Computed values

According to rev-vdW-DF2, Ni(CH₂CHCH₂)₂ surface species on a Ni₂Al₃(101̄1) slab with aluminum termination (remark: some starts fell apart, so it may be short-lived) has a shortest Ni-Al distance (adsorbate Ni, surface Al) of 2.33 angstrom, a shortest C-Al distance (adsorbate C, surface Al) of 2.08 angstrom, a longest nickel-carbon bond length in the adsorbate of 2.25 angstrom and a longest C–C bond in the adsorbed species of 1.47 angstrom.